Calculations on valence-band holes in Bi6GeSe10 in R-3m with r2SCAN + spin-orbit coupling (remark: The undoped crystal's own electrons and holes change the coefficient by 10 μV/K or more up to 10¹⁸ per cm³ at 300 K, up to 10¹⁹ at 600 K and up to 10²⁰ at 900 K, and the second set's often at heavier doping and lower temperature too. Those values, of which some even have their sign reversed, hang on the gap, and on giving electrons and holes the same relaxation time. r2SCAN usually makes a gap too narrow. HSE06 gives these bands a gap of 0.18 eV) yield a thermoelectric power at 600 K and a carrier density of 1e+18 cm⁻³ of -44 uV/K.